crystal & symmetry & method & remark & total magnetic moment per atom [μ_B/atom] \\
\hline
ThCr2Si2-type BaRu$_{2}$As$_{2}$ & - & SCAN & - & 0.00 \\
Ca1 Li1 Mg3 N4 Y1 & P1 & r²SCAN+rVV10 & - & 0.00 \\
La31 O32 S16 Se8 Sn1 & Cm & r2SCAN & - & 0.00 \\
I18 Pb8 Ru1 Tb18 & P$\bar{3}$m1 & r²SCAN+rVV10 & 4f moments left out; the magnetic order is undecided & 0.02 \\
BaGeO3 & P212121 & HSE06 & - & 0.00 \\
Mg5 Pd1 Rh2 & I4/mmm & r2SCAN & - & 0.00 \\
O5 Si1 Sr3 & P4/ncc & r²SCAN+rVV10 & - & 0.00 \\
Cu1 Gd1 Hg23 Mg7 Te32 & Cm & r²SCAN+rVV10 & the magnetic order is undecided & 0.11 \\
As1 Ga3 In1 Sb3 & R3m & r²SCAN+rVV10 & - & 0.00 \\
KY4Th3As6Te2 & R-3m & PBEsol & - & 0.00 \\
Al8 Mo2 W1 & C2/m & r2SCAN & - & 0.00 \\
As23 Mo1 Se24 Te12 & Pm & vdW-DF-cx & the magnetic order is undecided & 0.05 \\
O4 Ti1 Zr1 & I$\bar{4}$m2 & r²SCAN+rVV10 & - & 0.00 \\
F48 K1 Pd7 Ta1 Zn7 & P1 & r²SCAN0 & - & 0.00 \\
InSnTaS6 & P312 & r2SCAN & - & 0.00 \\
Cu3 Ga2 La1 O12 Rh2 & Pn$\bar{3}$ & r2SCAN & - & 0.00 \\